Computed values

## the reaction CH3OH* → CH2OH* + H* on Mo(321) precovered with 9.0 CO per nm², 1.11 nm² cell
rev-vdW-DF2 results
remark: this method missed its lab check on clean surfaces' barriers; the layer has a lower arrangement that the search missed; the search may have missed a lower arrangement of the layer; any barrier to entering the layer is left out
ETS − E(gas-phase reactant): 0.00 eV

## reaction CH3CH(CH3)OH* → CH3C(CH3)OH* + H* on Ru(0001) precovered with 1.3 COD per nm², 1.59 nm² cell, cod: 1,5-cyclooctadiene
rev-vdW-DF2 results
remark: this method missed its lab check on clean surfaces' barriers; any barrier to entering the layer is left out
ETS − E(gas-phase reactant): 0.06 eV